| Compound | Symmetry | Case | Theory | Remark | Formation energy per atom [eV atom⁻¹] | observed |
|---|---|---|---|---|---|---|
| La6IrO12 | R-3 | - | r²SCAN | - | -3.13 | - |
| Ba2LaTaSe6 | R-3 | - | r²SCAN+D3(BJ) | - | -1.80 | - |
| Hf3TiSe8 | C2/m | - | GGA-PBEsol | - | -1.13 | - |
| K2NaGaI4 | P2/m | - | r²SCAN | - | -1.40 | - |
| Cu2ZnGeTe4 | I-42m | - | HSE | - | -0.31 | - |
| ordered Cs0.8K0.2H | R-3m | - | r²SCAN | - | -0.26 | - |
| Ta2TiWC3 | R3m | - | PET-OMat-S (machine-learned potential) | - | -0.54 | - |
| Rb4AuICl2 | P2/m | - | MACE-MPA-0 (machine-learned potential) | - | -1.49 | - |
| AuCuInGaSe4 | I-4 | - | r²SCAN | - | -0.47 | - |
| ordered Sn2.5Si1.5Pb | R3m | - | r²SCAN | - | 0.27 | - |
| In2Al5P3As4 | R3m | - | vdW-DF3-opt2 | doubtful: it includes the strain energy of another functional's geometry | -0.43 | - |
| Ta3VPt4Al4 | P-43m | - | HSE | - | -0.78 | - |
| Ca3BN3 | P4/mmm | - | HSE | - | -1.08 | - |
| Cu2Pb3Se2Te3 | R3m | - | GGA-PBEsol | - | -0.19 | - |
| Mg3PtGa3Ge2 | P-62m | - | r²SCAN+rVV10 | - | -0.39 | - |
| FrAgCu2TeSe | Cm | SL with (m, n) = (1, 1) | PET-MAD-S 1.6+D3(BJ) (machine-learned potential) | doubtful: it relaxed to a cell whose proportions differ from the given one's by over 8% | -0.31 | - |
| ordered In0.75Ga0.25Te | R3m | - | r²SCAN+D3(BJ) | - | -0.43 | - |
| BaPtF | R-3m | - | PET-MAD-S 1.6 (machine-learned potential) | - | -2.49 | - |
| Sr2Li2SSeF2 | P4mm | - | SevenNet-l3i5 (machine-learned potential) | - | -2.50 | - |
| Ti2V2Au | I4/mmm | - | MACE-MPA-0 (machine-learned potential) | - | -0.19 | - |
| La2SnSe | P4/mmm | - | mBEEF | - | -1.50 | - |
| BaNiAs2 | Cmcm | - | GGA-PBEsol | - | -0.77 | - |
| Zr3IrCoNiAl3 | P-6 | - | PET-OMat-S (machine-learned potential) | - | -0.73 | - |
| AcCuSeO6 | P312 | - | GGA-PBEsol | doubtful: two programs disagree under PBEsol | -1.47 | - |
| tungsten trioxide | P2_1/c | - | HSE | - | -2.12 | WO3 (monoclinic, P21/c): formation enthalpy -842.7 kJ/mol (298 K) |
| AgMgSn | I4mm | - | LDA | - | -0.11 | - |
| CdH4O2Br2 | C2/m | - | SevenNet-0 (machine-learned potential) | - | -1.03 | - |
| Y3Si | Pm-3m | - | GGA-PBEsol | - | -0.30 | - |
| Zn2Si | Fm-3m | - | RPA@r²SCAN | - | 0.15 | - |
| Ti2WCu | Fm-3m | - | MS-B86bl | - | -0.04 | - |
| Ca2MgSe3 | P-3m1 | - | r²SCAN | - | -2.01 | - |
| Mg4Cu2In | R-3m | - | HSE | doubtful: it includes the strain energy of another functional's geometry | -0.04 | - |